DFT-PBE run on Si2GeSn (R3m), (11-20) surface, 10.2 Å film, hydrogen-capped finished: ionization potential = 4.48 eV
DFT (LDA) run on (112̄0) ordered Sn₀.₅Ge₀.₅ surface (P6₃/mmc, hexagonal), d_slab = 9.7 Å finished: DOS within ~0.2 eV of E_F = 0.546 states/eV per atom
DFT-PBE run on zinc tin trioxide (C2/m, monoclinic) finished: shear modulus (VRH average) = 45.75 GPa, Young's modulus E in the Hill approximation = 121.5 GPa
DFT-PBE run on InGa3O6 (R3), neutral In vacancy, 40-atom cell, from the pure elements finished: ΔE_f = 7.69 eV
DFT (LDA) run on (001) orthorhombic molybdenum monoboride surface, d_slab = 10.7 Å finished: calculated energy band gap = 0.00 eV [measured: bulk MoB (β, Cmcm): band gap 0 eV (metallic, no gap)]
GLLB-SC run on 3C-carborundum (F4̄3m, cubic) finished: calculated energy band gap = 2.54 eV [measured: band gap 2.2 eV (3C, bulk)]
DFT (LDA) run on SnSb2Se2Te2 (R3m), sheet, 1 layer (remark: doubtful) finished: electron affinity (EA) = 4.98 eV
mBJ run on ordered In₀.₅Ga₀.₅S (Pmn2₁, orthorhombic), neutral V_Ga, periodic cell with 32 atoms finished: largest atomic spin magnetic moment = 0.378 Bohr magnetons
DFT-PBEsol run on (112̄0) ordered In₀.₅Ga₀.₅Sb surface (P3m1, trigonal), d_slab = 4.5 Å finished: ionization potential = 5.06 eV
DFT (LDA) run on oP10-chromium tetraboride, S_B (4-fold site), S doping level: 12.5% finished: DOS within ~0.4 eV of E_F = 0.321 states/eV per atom
LDA (VWN) run on (001) manganese monosulfide surface (Fm3̄m, cubic), d_slab = 12.4 Å (remark: not the ground state; doubtful: it includes the strain energy of another functional's geometry) finished: surface formation energy = 0.62 J/m^2
DFT-PBEsol run on (110) L10 PdPt surface (P4/mmm, tetragonal), d_slab = 9.7 Å finished: surface formation energy = 2.12 J/m^2